{"compound": "LaCo2Si", "space_group": "#166", "method": "DFT-PBEsol", "formation energy [eV per atom]": -0.48}
{"compound": "V2Se5", "space_group": "#65", "method": "LAK", "remark": "doubtful: it includes the strain energy of another functional's geometry", "formation energy [eV per atom]": -0.26}
{"compound": "ordered MoSi0.5Ge1.5", "space_group": "#6", "method": "PET-OMat-S (machine-learned potential)", "formation energy [eV per atom]": -0.16}
{"compound": "WMoRu5Ir", "space_group": "#38", "method": "SCAN", "remark": "doubtful: it includes the strain energy of another functional's geometry", "formation energy [eV per atom]": -0.15}
{"compound": "Sr2MnTeO6", "space_group": "#87", "method": "DFT-PBEsol", "remark": "not the ground state", "formation energy [eV per atom]": -2.08}
{"compound": "ordered GeZr0.5Ti0.5O3", "space_group": "#99", "method": "LAK", "remark": "doubtful: it includes the strain energy of another functional's geometry", "formation energy [eV per atom]": -2.42}
{"compound": "ordered Al0.25Ga0.75N", "space_group": "#221", "method": "WC", "remark": "doubtful: it includes the strain energy of another functional's geometry", "formation energy [eV per atom]": -0.44}
{"compound": "TiCo4Al", "space_group": "#216", "method": "MACE-MPA-0 (machine-learned potential)", "formation energy [eV per atom]": -0.31}
{"compound": "Ca2CdSnF8", "space_group": "#99", "method": "PBE+D3(BJ)", "formation energy [eV per atom]": -2.93}
{"compound": "Sn2O", "space_group": "#141", "method": "DFT-PBEsol", "formation energy [eV per atom]": -0.59}
{"compound": "B2NP", "space_group": "#187", "method": "rVV10", "formation energy [eV per atom]": 0.10}
{"compound": "SrV2", "space_group": "#212", "method": "DFT-r2SCAN", "remark": "not the ground state; doubtful: it includes the strain energy of another functional's geometry", "formation energy [eV per atom]": 1.09}